Computed values

Fe5Co4Pd (space group P4/mmm, #123) by DFT (PBE) (remark: doubtful: the k-mesh, or the interpolation on it, may be too coarse) => density of states within about 0.2 eV of the Fermi energy 0.722 states/eV per atom, DOS spin polarization near E_F -58.16 %